Computed values

an intermediate in the gas-phase formation of Rh(CH3)4F2 and Al(CH3)2F from Rh(CH3)3F3 and Al(CH3)3 via ligand exchange (doublet, whose only reacting bonds are the old Al-C and the new Al-F, off the path) was studied in ωB97X-D3(BJ), where its Al-F distance (bond that the reaction forms) equals 1.69 Å and its Al-F Mayer bond order (bond that the reaction forms) equals 0.92.
Within r2SCAN meta-GGA, a defect pair of P-site O and a missing Ga atom in gallium phosphide (GaP) (charge -2, atom: Ga with 1 O at 1.99 Å and 3 P at 2.38 to 2.40 Å, 2.0 Å from the defect) is found to have a Bader charge of Ga (ground state) of 1.03 e and a change in the Bader charge of Ga (from the perfect crystal) of 0.23 e.
Within rev-vdW-DF2, BH3* → BH2* + H* on Rh(211) at an hfac precoverage of 1.7 nm⁻² (1.78 nm² cell, hfac: hexafluoroacetylacetonate) (remark: the layer has a lower arrangement that the search missed; the search may have missed a lower arrangement of the layer) is found to have a B-H distance in the transition state (breaking bond) of 2.27 Å, a magnitude of the transition state's imaginary frequency (rigid slab) of 238 cm-1, a net Bader charge on the adsorbate in the transition state of 0.08 e and a zero-point correction to the forward barrier of -0.08 eV.
adsorbed SiCl4 on the Ni-terminated δ-phase Ni2Si(100) slab (lattice parameters b < a < c) with a preadsorbed CH2CHCH2 coverage of 2.9 nm⁻² (surface cell area 1.05 nm²) was studied in rev-vdW-DF2 (remark: this method missed its lab check on clean surfaces; it binds differently on the clean surface), where its change in adsorption energy from the clean surface (positive if weaker) equals 0.46 eV.